BaPt4Al4, (101)-oriented film, slab thickness of about 8 Å, indexed in the ordered cell, Al atoms nearest the surface replaced with Zn | BEEF-vdW | E_vac − EF: 4.48 eV
Mg5Pt6In in Immm, (001) surface, 18.8 Å film | DFT (r2SCAN) | E_vac − EF: 4.24 eV
Mg4PdAl in I422, (100) surface plane, 13.4-Å-thick slab | DFT (r2SCAN) | E_vac − EF: 3.53 eV
PdIn2 in Fm-3m, (111) surface plane, 11.0-Å-thick slab | TM | E_vac − EF: 4.01 eV
Ni2AuIn in P6mm, (10-10) surface plane, 10.2-Å-thick slab | DFT (r2SCAN) | E_vac − EF: 4.45 eV
BaNiSn in P2_13, (001) surface plane, 3.4-Å-thick slab | optB86b-vdW (remark: doubtful) | E_vac − EF: 3.41 eV
B2 ErZn, (110) surface plane, 5.0-Å-thick slab | DFT (PBEsol) | E_vac − EF: 3.23 eV
ZrTiPt2Si2 in Pmc2_1, (010) surface plane, 7.4-Å-thick slab | r²SCAN+SOC | E_vac − EF: 3.92 eV
Ag3Sn in P6_3/mmc, (0001) surface plane, 9.5-Å-thick slab | hybrid DFT (HSE06) (remark: doubtful) | E_vac − EF: 4.32 eV
Ca3Ag2Zn in P4/mmm, (101) surface plane, 13.8-Å-thick slab | DFT (PBEsol) | E_vac − EF: 3.16 eV
MgNiSi in P4/nmm, (100) surface, 9.6 Å film | DFT (r2SCAN) | E_vac − EF: 4.33 eV
PdRhSe3 in R-3, (10-10) surface plane, 7.3-Å-thick slab | optB88-vdW | E_vac − EF: 5.18 eV
V5Cr4 in I4/mmm, (110) surface plane, 6.1-Å-thick slab | DFT-LDA | E_vac − EF: 5.13 eV
TiAl12 in Im-3, (001) surface plane, 3.8-Å-thick slab | DFT (PBEsol) | E_vac − EF: 4.21 eV
Zr5NbC6 in C2/m, (010) surface, 9.8 Å film | DFT (r2SCAN) | E_vac − EF: 2.95 eV
Zr2TiAu in P4/mmm, (110) surface plane, 8.8-Å-thick slab | DFT (PBEsol) | E_vac − EF: 3.94 eV
Mg2Pt4Pd2B in I4/mmm, (101) surface plane, 13.9-Å-thick slab | hybrid DFT (HSE06) | E_vac − EF: 4.86 eV
Cu2Sn3 in R-3c, (0001) surface plane, 5.2-Å-thick slab | HISS | E_vac − EF: 3.98 eV
CaAg4ZnGa2 in R-3m, (10-10) surface, 6.4 Å film | DFT (r2SCAN) | E_vac − EF: 3.67 eV
PbSn5Se6 in C2/m, (010) surface plane, 19.0-Å-thick slab | BEEF-vdW (remark: doubtful) | E_vac − EF: 4.51 eV
La5Ir2 in C2/c, (001) surface plane, 7.3-Å-thick slab | DFT (r2SCAN) | E_vac − EF: 2.87 eV
TaGeTe4, Bi substituting for Ge in a sheet, 1 in 6 | DFT (PBEsol) (remark: doubtful) | E_vac − EF: 4.47 eV
LaRhSiN in P4/nmm, (100) surface plane, 7.9-Å-thick slab | DFT (PBEsol) | E_vac − EF: 3.30 eV
WRhPt in I4mm, (110) surface, 11.7 Å film | DFT (PBEsol) | E_vac − EF: 4.99 eV